{"formula": "Sn2Bi2STe4", "sg": "R3m", "case": "on the lattice of Ge2Bi2STe4", "xc": "DFT-HSE06", "remark": "doubtful: so small a gap may close between the k-points", "computed band gap [eV]": 0.07}
{"formula": "thortveitite-type scandium disilicate", "case": "+1.2% (001) biaxial strain", "xc": "DD-r²SCANH", "computed band gap [eV]": 7.99}
{"formula": "Rb2Ag2SeTe", "sg": "P-6m2, #187", "case": "-3% (10-10) biaxial strain", "xc": "ωB97X", "computed band gap [eV]": 4.72}
{"formula": "KHI2", "sg": "R-3m, #166", "xc": "DD-r²SCANH", "computed band gap [eV]": 6.42}
{"formula": "Zn2Hg2SeS3", "sg": "P1, #1", "case": "with the lattice vectors of Zn2Cd2SeS3", "xc": "DFT-HSE06", "computed band gap [eV]": 1.30}
{"formula": "alpha-germanium nitride", "case": "+1.2% uniaxial strain parallel to [11-20]", "xc": "DFT-HSE06", "computed band gap [eV]": 3.70}
{"formula": "Fe2RhAu", "sg": "C2/m, #12", "xc": "PBEsol+DMFT", "computed band gap [eV]": 0.00}
{"formula": "Li2ThSnSe4", "sg": "P2/m, #10", "case": "-1% (001) biaxial strain", "xc": "DFT-HSE06", "computed band gap [eV]": 1.24}
{"formula": "CaGeN", "sg": "P4/nmm, #129", "case": "+2% uniaxial strain parallel to [001]", "xc": "DFT-HSE06", "computed band gap [eV]": 0.00}
{"formula": "NbPd6Sb", "sg": "P4/mmm, #123", "xc": "LDA (VWN)", "computed band gap [eV]": 0.00}
{"formula": "LuTlS2", "sg": "R-3m, #166", "xc": "DFT-PBEsol", "computed band gap [eV]": 1.04}
{"formula": "Rh3PtAl4", "sg": "Pmmm, #47", "xc": "HSE12", "computed band gap [eV]": 0.00}
{"formula": "zinc silicon nitride", "sg": "I-42d, #122", "case": "+2.4% (001) biaxial strain", "xc": "rSCAN", "computed band gap [eV]": 3.61}
{"formula": "BeZr", "sg": "Cmcm, #63", "xc": "v2-sregTM", "computed band gap [eV]": 0.00}
{"formula": "HgTl2PbBr4", "sg": "C2/m, #12", "xc": "BEEF-vdW", "computed band gap [eV]": 2.53}
{"formula": "NaAuF2", "sg": "P63/mmc", "case": "on the lattice of NaAgF2", "xc": "vdW-DF", "computed band gap [eV]": 0.27}
{"formula": "Pb4SSe2Te", "sg": "P4/mmm", "case": "+1% biaxial strain in the (001) plane", "xc": "DFT-HSE06", "computed band gap [eV]": 0.64}
{"formula": "NbVP", "sg": "P-62m", "xc": "HISS", "computed band gap [eV]": 0.00}
{"formula": "TaN", "sg": "Pm-3m", "xc": "DFT-r2SCAN", "computed band gap [eV]": 0.00, "measured": "TaN (ε, hexagonal B35): band gap 0 eV (a metal, no gap)"}
{"formula": "BaInAs", "sg": "P3m1, #156", "xc": "DFT-HSE06", "computed band gap [eV]": 0.86}
{"formula": "GaAlSe3", "sg": "Cc, #9", "xc": "ωB97X", "computed band gap [eV]": 6.67}
{"formula": "Ba3Sb2", "sg": "P-3m1", "case": "on the lattice of Ba3Bi2", "xc": "v2-sregTM", "computed band gap [eV]": 0.43}
{"formula": "LaNiBi", "sg": "F-43m", "case": "+1.2% shear strain between [001] and [110]", "xc": "WC", "computed band gap [eV]": 0.36}
{"formula": "Zn2Mg2SeTe3", "sg": "R3m, #160", "case": "+1% uniaxial strain parallel to [11-20]", "xc": "AM05", "computed band gap [eV]": 1.66}
{"formula": "TiMo2", "sg": "Cmcm, #63", "xc": "DFT-HSE06", "computed band gap [eV]": 0.00}
{"formula": "ScYO3", "sg": "R-3, #148", "xc": "DD-PBE0", "computed band gap [eV]": 6.69, "measured": "ScYO3 (amorphous): band gap 6.0 eV (film)"}
{"formula": "Mg2CdHgZn2Te6", "sg": "P2, #3", "case": "+1.2% (001) biaxial strain", "xc": "TPSSh", "computed band gap [eV]": 0.98}
{"formula": "Mg2SiGeAs4", "sg": "I-4, #82", "xc": "M06-2X", "computed band gap [eV]": 3.84}
{"formula": "MgCu2SnSe4", "sg": "I-4", "xc": "B3LYP", "computed band gap [eV]": 1.27}
{"formula": "CuInTe2", "sg": "R3m", "xc": "DFT-r2SCAN", "computed band gap [eV]": 0.00, "measured": "CuInTe2 (chalcopyrite, I-42d): band gap 0.95 eV (298 K)"}
{"formula": "Cd3Pt4Li", "sg": "I4/mmm, #139", "xc": "DFT-HSE06", "computed band gap [eV]": 0.00}
{"formula": "Mg3ZnCd", "sg": "Imm2", "case": "at 0.5 GPa", "xc": "DFT-HSE06", "computed band gap [eV]": 0.00}